amorphous phase of InGaZnO<sub>4</sub> (3 K/ps quench), O atom (bonded to 1 Ga and 3 Zn; 3.28 Å from the defect) at an O vacancy (charge +2; the missing O was bonded to 2 In, 1 Ga and 1 Zn; nearest metals In at 2.3 Å, Zn at 2.4 Å, In at 2.4 Å, Ga at 2.7 Å and Zn at 3.2 Å) by LAK on r2SCAN geometries (remark: such values missed their lab check; a learned potential made the glass) → ¹⁷O NMR quadrupolar coupling parameter C_Q 2.61 MHz
amorphous In-Ga oxide (In:Ga = 1:5), O atom (bonded to 1 In and 2 Ga; 2.54 Å from the defect) at an O vacancy holding one H (charge +1; as H on metal; the missing O was bonded to 1 In and 3 Ga; nearest metals Ga at 2.0 Å, In at 2.3 Å, Ga at 2.4 Å, Ga at 2.9 Å and In at 3.6 Å) by r²SCAN (remark: such values missed their lab check; a learned potential made the glass) → ¹⁷O NMR quadrupolar coupling parameter C_Q 4.55 MHz, EFG tensor asymmetry 0.18